reaction RuCl4* → RuCl3* + Cl* on Ru/Si-terminated CsCl-type RuSi(110) with 7.2 CH3 per nm² preadsorbed, 0.97 nm² cell
functional: rev-vdW-DF2
remark: the saddle has no imaginary mode on a rigid slab; the surface itself rearranges; the layer rearranges into a higher form than its reference, and a lower one may exist
dTS(Ru-Cl), breaking bond: 3.87 Å
transition-state net Bader charge of the adsorbate: -1.56 e
E_ZPE(TS) − E_ZPE(IS): -0.01 eV